Q: What does r²SCAN give for Be2Cd2STe3 [Pmm2]?
A: The cell volume per atom is 26.1 Å³/atom.